## dissociation of adsorbed H2O into adsorbed OH and H on CH2CHCH2-precovered Ru(0001) (2.9 CH2CHCH2 per nm²), A = 1.02 nm²
optB88-vdW//rev-vdW-DF2 results
remark: the same calculation in rev-vdW-DF2 missed its lab check on clean surfaces' barriers; it binds differently on the clean surface
change in transition-state energy from the clean surface, with both energies relative to the gas: -0.03 eV

## splitting of adsorbed H2 into 2 adsorbed hydrogen atoms on the rhodium (111) surface carrying 7.9 NH species per square nanometer, A = 1.01 nm²
rev-vdW-DF2 results
remark: this method missed its lab check on clean surfaces' barriers; the layer rearranges into a higher form than its reference, and a lower one may exist; it binds differently on the clean surface
change in transition-state energy from the clean surface, with both energies relative to the gas: 0.68 eV

## CH3CH(CH3)OH* dissociation to CH3CH(CH2)OH* and H* on the Mo(110) surface at a Cp precoverage of 2.3 nm⁻², A = 1.75 nm²
optB88-vdW//rev-vdW-DF2 results
remark: the same calculation in rev-vdW-DF2 missed its lab check on clean surfaces' barriers; the clean surface's cell may differ in width
change in transition-state energy from the clean surface, with both energies relative to the gas: 0.23 eV